## C6H6CuN5 (0 1 1) (Pmmn), outermost layer 3 H (out of CuH5), subsurface C, N (out of C2NH), C, C2H (out of C2NH), 2 N, N, a half-occupied layer of C, CuH2 (out of CuH5) and C, from the bulk band edges
DFT-HSE06 results
electron affinity: 0.0 eV

## KLaS2 (R-3m), Mg-on-La substitution (Mg_La)
DFT-HSE06 results
(3+/+) thermodynamic transition level above the valence band edge: 0.77 eV
(3+/+) thermodynamic transition level below the conduction band edge: 2.72 eV
(+/-) thermodynamic transition level above the valence band edge: 1.15 eV
(+/-) thermodynamic transition level below the conduction band edge: 2.33 eV

## PbFCl-type ZrOS (1 0 1), outermost layer S, subsurface O, from the bulk band edges
DFT-HSE06 results
ionization energy: 6.8 eV

## Zr4Co2In5 (P2/m), (10-1) surface, ending in In over In
DFT-r2SCAN results
outward shift δz of outer In atoms with respect to mid-slab: -0.04 Å

## CdP2 (Pna2_1), excess electron self-trapped as a small polaron
DFT-r2SCAN results
remark: no self-trapped carrier was found
trapping energy E_trap: 0.00 eV

## zircon-type HfSiO4, interstitial Mg atom (Mg_i), optimal growth conditions for forming the defect
r²SCAN with HSE06 band edges results
remark: further charges may be stable
formation energy with the Fermi level at midgap: 1.95 eV

## Ag2BeSnS4 (I-4), Al-on-Sn substitution (Al_Sn), optimal growth conditions for forming the defect
r²SCAN with HSE06 band edges results
defect formation energy ΔH_D,q (q = 0, E_F = E_V): 1.23 eV
defect formation energy ΔH_D,q (q = -1, E_F = E_V): 1.35 eV

## NaAgZnF4 (Imma), Al on Zn's site
DD-RSH-CAM results
(+/-) thermodynamic transition level above the valence band edge: 6.72 eV
(+/-) thermodynamic transition level below the conduction band edge: 0.71 eV

## diamond cubic Si (Fd-3m), substitutional Se next to substitutional Zn (Se_Si–Zn_Si)
DFT-HSE06 results
(+/0) thermodynamic transition level above the valence band edge: 0.04 eV
(+/0) thermodynamic transition level below the conduction band edge: 1.10 eV

## Ag2SiO3 (P2_12_12_1), vacancy on the O sublattice (V_O), Wyckoff position 4a at (0.1, 0.94, 0.96), chemical potentials set by the host's decomposition phases
r²SCAN with HSE06 band edges results
remark: further charges may be stable
defect formation energy ΔH_D,q (q = 0, E_F = E_V): 3.16 eV

## LaTa3O9 (Pnma), interstitial H atom (H_i)
DD-RSH-CAM results
(+/-) thermodynamic transition level above the valence band edge: 4.34 eV
(+/-) thermodynamic transition level below the conduction band edge: 0.94 eV

## Sr5NbN5 (Pbcm), Sr migration by the interstitial mechanism, charge: 2, path: the easiest
HSE06 on a learned potential's paths results
activation barrier for hopping: 0.16 eV

## Sn0.881Si0.119O2 (P4_2/mnm), randomly mixed alloy
DFT-HSE06 results
calculated VBM–CBM gap: 2.9 eV

## Ca6MnN5 (10-12) (P6_3/mcm), outermost layer Ca, subsurface N, from the bulk band edges
DFT-HSE06 results
electron affinity: 0.6 eV

## K2Zn(H2P2O7)2·2H2O (P-1), N-on-O substitution (N_O), most favourable growth environment for this defect, position 2i, (x, y, z) = (0.24, 0.49, 0.83)
r²SCAN with HSE06 band edges results
defect formation energy ΔH_D,q (q = +2, E_F = E_V): 2.35 eV
defect formation energy ΔH_D,q (q = 0, E_F = E_V): 3.98 eV
defect formation energy ΔH_D,q (q = -1, E_F = E_V): 6.58 eV

## CaFe0.75Mg0.25Si2O6 (C2/c), randomly mixed alloy
r²SCAN+U results
formation energy: -3.0 eV/atom

## Zn4SeS3 (R3m), N-on-S substitution (N_S), Wyckoff site 3a, x = 0, y = 0, z = 0.56
r²SCAN with HSE06 band edges results
(0/-) thermodynamic transition level above the valence band edge: 0.13 eV
(0/-) thermodynamic transition level below the conduction band edge: 2.59 eV

## La2NbO5 (1 0 1) (I4/m), outermost layer O, subsurface La, from the bulk band edges
DFT-r2SCAN results
electron affinity: 3.1 eV

## Mg5CrRh6 (0 1 1) (Immm), outermost layer a half-occupied layer of Mg, subsurface Rh, Mg and Rh
DFT-r2SCAN results
isotropic part of the surface stress tensor (positive for tension): 0.9 N/m

## KAgHfTe2Se (P2_1/m), vacancy on the K sublattice (V_K)
DFT-HSE06 results
(0/-) thermodynamic transition level above the valence band edge: 0.03 eV
(0/-) thermodynamic transition level below the conduction band edge: 0.59 eV

## Ba5Ru2O9(O2) (C2/c)
DFT-r2SCAN results
total magnetic moment per atom: 0.0 Bohr magnetons per atom

## ZnInGaO4 (R3m), Rh-on-In substitution (Rh_In)
DD-RSH-CAM results
remark: further charges may be stable
emission linewidth at 300 K for electron capture by the +1 charge state: 0.59 eV

## BeCdSi2As4 (1 1 0) (I-4), outermost layer As, subsurface BeSi and, on the other side, outermost layer CdSiAs2, subsurface As
DFT-r2SCAN results
mean specific surface energy: 0.74 J m-2
bulk CBM minus lowest unoccupied surface-state energy: 0.78 eV
mean surface stress (f_xx + f_yy)/2 (tension positive): 0.9 N/m

## MgZn2Te3 (Cc), Te on Zn's site, site 4a at 0.0 0.25 0.5
r²SCAN+rVV10 with HSE06 band edges results
E_ZPL (hole capture, initial charge -1): 1.47 eV
Franck–Condon shift for hole capture at charge -1: 0.70 eV
mean phonon energy ħω for hole capture at q = -1: 12 meV
lower limit of the Huang-Rhys parameter for hole capture at q = -1: 60.1
classical energy barrier for hole capture by multiphonon emission at charge -1: 0.21 eV
peak emission energy E_em for hole capture at charge -1 (if radiative): 0.77 eV

## rutile SnO2 (P4_2/mnm), Mg-on-Sn substitution (Mg_Sn)
DFT-HSE06 results
net magnetic moment of the defect with charge 0: 2 Bohr magnetons
net magnetic moment of the defect with charge -1: 1 Bohr magnetons
net magnetic moment of the defect with charge -2: 0 Bohr magnetons

## Ca2ZnO3 (Cmc2_1)
r²SCAN with HSE06 band edges results
n-type doping limit (E_CBM − E_F): 0.19 eV

## Ca2V2O7 (C2/m), Cl on O's site, site 2c at 0 0 0.5, in the growth that favours it most
r²SCAN with HSE06 band edges results
remark: further charges may be stable
defect formation energy ΔH_D,q (q = +1, E_F = E_V): -1.69 eV
defect formation energy ΔH_D,q (q = 0, E_F = E_V): 1.71 eV

## Sr2MnSi2O7 melilite (1 1 0), outermost layer a half-occupied layer of Mn, subsurface 2 O, from the bulk band edges
DFT-HSE06 results
ionization energy: 5.3 eV

## BaSi7N10 (Pc), La-on-Ba substitution (La_Ba)
r²SCAN with HSE06 band edges results
remark: further charges may be stable
number of unpaired electrons (q = +1): 0.00
number of unpaired electrons (q = 0): 1

## rhombohedral LiTaO3, Cu_i migration, +2 charge state, unpaired electrons: 1
RPA+ on HSE06's orbitals results
remark: this method missed its lab check
diffusion barrier in the (0 0 1) plane: 1.24 eV

## BaLaGaO4 (P212121), neutral O vacancy, site 4a at 0.15 0.75 0.46, O-rich
DFT-r2SCAN results
defect formation energy (no ionic relaxation): 5.33 eV
ΔM_tot: 0.0 Bohr magnetons

## GaAlP2 (P-4m2), Si-on-Al substitution (Si_Al)
r²SCAN with HSE06 band edges results
(+/0) thermodynamic transition level above the valence band edge: 2.22 eV
(+/0) thermodynamic transition level below the conduction band edge: 0.06 eV